Computed values

Q: What does r2SCAN give for the (100) surface of RhZrMg2 (I4/mmm, #139) (6.4-Å-thick slab)?
A: The density of electronic states g(E) within roughly 0.2 eV on either side of the Fermi level is 0.898 states/eV per atom.